Calculated properties

low-density non-crystalline InGaZnO$_4$ (mass density 5.53 g/cm³), mean spectrum of 8 random O atoms, pristine structure from quench run 7, 1 eV line broadening, absolute energy scale set by the measured peak of ZnO / r2SCAN with half a core hole (remark: such values missed their lab check; a learned potential made the glass) / O K-edge onset energy (σ = 0.25 Mb) 531.63 eV / O K-edge XAS intensity-weighted average energy (IWAE, 528–548 eV) 538.73 eV / photon energy at the only peak of the oxygen K-edge X-ray absorption spectrum 534.6 eV
amorphous In-Ga-Zn oxide (In:Ga:Zn = 1:3:2), O atom (bonded to 2 Ga and 1 Zn; 3.76 Å from the defect) at interstitial H (charge -1; as a hydroxyl; nearest metals Ga at 2.4 Å, Ga at 2.7 Å, Ga at 2.7 Å, Zn at 2.7 Å and Zn at 2.7 Å) / HSE06 on r2SCAN geometries (remark: such values missed their lab check; a learned potential made the glass; metals trap two of the electrons, and in HSE06 such forms are almost never as stable as charge +1; includes a lasting rearrangement of the glass; the sign means little, as η is near 1) / NQCC C_Q for ¹⁷O -4.37 MHz
reaction CH$_2$CHCCCHCHC* + O* → CHCHCCCHCHC* + OH* on the Ir(100) surface / rev-vdW-DF2 / C-H bond length in the transition state (breaking bond) 1.38 angstrom / forming H-O bond distance at the TS 1.27 angstrom / imaginary frequency of the transition state (magnitude, rigid slab) 1560 1/cm / total net Bader charge of the adsorbed species in the TS geometry -1.40 e / ΔZPE‡ (forward) -0.16 eV
[Co(C$_2$H$_8$N$_2$)(H$_2$O)$_4$]³⁺(aq) ⇌ [Co(C$_2$H$_8$N$_2$)(OH)(H$_2$O)$_3$]²⁺(aq) + H⁺(aq), ligand, in any protonation state: ethylenediamine / LC-ωPBE-D3(BJ)/SMD//B3LYP-D4 with no outer waters and a literature proton hydration energy (remark: the same calculation in ωB97M-V/SMD missed its lab check; the method's mean absolute error on like measurements is 4.1 log units) / pK_a at 25 °C -1.2
amorphous indium gallium oxide with an atomic In:Ga ratio of 1:1, O atom (bonded to 2 In and 1 Ga; to 1 In and 2 Ga without the defect; 1.81 Å from the defect) at an O vacancy with one H 3.7 Å away (charge -1; as H on metal; the missing O was bonded to 1 In and 2 Ga; the metals nearest to the vacant site are In at 1.5 Å, In at 2.0 Å, In at 2.4 Å, In at 3.3 Å and Ga at 3.3 Å) / DFT (r2SCAN) (remark: not checked against measurements; a learned potential made the glass; it may ionize in a larger cell; metals trap two of the electrons, and in HSE06 such forms are almost never as stable as charge +1; without the cell's charged background, about 0.2 eV higher per unit of positive charge; with the core hole its sign may differ) / O 1s XPS binding energy shift (initial-state approximation) referenced to the mean of all O sites in the defect-free film -0.19 eV / initial-state O 1s core-level binding energy shift relative to the same atom in the defect-free structure -0.39 eV
gaseous [NbCl5]2, name: niobium pentachloride dimer / G0W0@ωB97X-D3(BJ)//ωB97X-D3(BJ) (remark: not checked against measurements) / E$_B$ of occupied level 7 (numbered from the HOMO, degenerate levels grouped) 13.4 eV / E$_B$ of occupied level 8 (numbered from the HOMO, degenerate levels grouped) 13.7 eV / E$_B$ of occupied level 9 (numbered from the HOMO, degenerate levels grouped) 14.0 eV / E$_B$ of occupied level 10 (numbered from the HOMO, degenerate levels grouped) 14.3 eV / E$_B$ of occupied level 11 (numbered from the HOMO, degenerate levels grouped) 14.4 eV / E$_B$ of occupied level 12 (numbered from the HOMO, degenerate levels grouped) 14.7 eV
Au (#225), vacancy-assisted yttrium migration, substitutional on the Au site, paired with V_Au / DFT (r2SCAN) (remark: not checked against measurements) / E$_m$ (3D) 0.56 eV / highest saddle-point energy for solute jumps, relative to the most stable solute–vacancy pair 0.56 eV / vacancy–solute binding energy, positive for attraction 0.03 eV
gas-phase dissociative ionization e⁻ + SeMe(NEt2) → Se(NEt2) + CH3⁺ + 2 e⁻ / B2GP-PLYP-D3(BJ)//ωB97X-D3(BJ) (remark: not checked against measurements) / thermochemical threshold at 0 K 11.86 eV
hydroxylated rutile SnO$_2$(110) with 4.7 terminal and 4.7 bridging OH groups per nm², reaction O-H* + WF6 → O-WF5* + HF (first ligand exchange), surface supercell of 1.29 nm² / transition-state theory on RPBE//r2SCAN+rVV10 (remark: r2SCAN+rVV10 missed its lab check on barriers; sensitive to the slab's thickness; this method's largest rise lies between other states) / log10 of the reaction rate per free site in s⁻¹ from the gas at 1 Torr and 100 °C -9.1 / log10 of the reaction rate per free site in s⁻¹ from the gas at 1 Torr and 200 °C -7.0 / log10 of the reaction rate per free site in s⁻¹ from the gas at 1 Torr and 300 °C -5.6 / log10 of the reaction rate per free site in s⁻¹ from the gas at 1 Torr and 400 °C -4.6
migration of atomic nitrogen out toward the stepped (211) face of rhodium, 9.9 at./nm² of adsorbed N (7 per simulation cell), weakest-bound atom migrating from the deeper (2.15–4.3 Å) to the shallower (≤ 2.15 Å) subsurface region, most stable site in each, others as surface spectators / BEEF-vdW + harmonic transition-state theory on rescaled rev-vdW-DF2 geometries and vibrations (remark: not checked against measurements; metastable, as a structure with another adatom moved lies lower; a whole plane shifted sideways, so it may depend on the slab's size) / log₁₀(k/s⁻¹) at 200 °C 4.1 / log₁₀(k/s⁻¹) at 300 °C 5.7 / log₁₀(k/s⁻¹) at 400 °C 6.8
Ag (Fm-3m), in tension along [111], other stresses relaxed / DFT (r2SCAN) / ΔV/V$_0$ at 1% tensile strain 0.4 % / ΔV/V$_0$ at 2.5% tensile strain 1.0 % / ΔV/V$_0$ at 5% tensile strain 2.4 % / ΔV/V$_0$ at 7.5% tensile strain 3.8 %
gaseous C5Me5H, name: pentamethylcyclopentadiene / G0W0@ωB97X-D3(BJ)//ωB97X-D3(BJ) (remark: not checked against measurements) / E$_B$ of occupied level 18 (numbered from the HOMO, degenerate levels grouped) 22.2 eV / E$_B$ of occupied level 19 (numbered from the HOMO, degenerate levels grouped) 22.8 eV / E$_B$ of occupied level 20 (numbered from the HOMO, degenerate levels grouped) 24.2 eV / E$_B$ of occupied level 21 (numbered from the HOMO, degenerate levels grouped) 26.5 eV